Simulation summary

ordered W0.25Mo0.75S0.75Se1.25 in P3m1, trigonal (-3% biaxial strain in the (0001) plane) was studied in PBE+D3(BJ), where its strain perpendicular to the (0001) plane equals 1.160 %.
lithium gallium sulfide (LiGaS2) in P-3m1, trigonal (+3% biaxial strain in the (0001) plane) was studied in DFT-PBEsol, where its strain perpendicular to the (0001) plane equals -1.185 %.
La2YLuO6 in P3m1, trigonal (-1% biaxial strain in the (0001) plane) was studied in DFT-PBEsol, where its strain perpendicular to the (0001) plane equals 1.319 %.
vanadium diselenide (VSe2) in P-3m1, trigonal (+2.25% biaxial strain in the (0001) plane) was studied in PBE+D3(BJ), where its strain perpendicular to the (0001) plane equals -2.112 %.
V3Pb in P63/mmc, hexagonal (-0.5% biaxial strain in the (0001) plane) was studied in DFT-r2SCAN, where its strain perpendicular to the (0001) plane equals 0.364 %.
Within DFT-r2SCAN, HfMoSi2C4 in P3m1, trigonal (-3% biaxial strain in the (0001) plane) is found to have a strain perpendicular to the (0001) plane of 1.683 %.
ilmenite-type manganese metastannate in R-3, rhombohedral (+1.5% biaxial strain in the (0001) plane) was studied in DFT-PBE, where its strain perpendicular to the (0001) plane equals -1.494 %.
TiSi6C7 in R3m (+1.5% biaxial strain in the (0001) plane) was studied in DFT-PBEsol, where its strain perpendicular to the (0001) plane equals -0.444 %.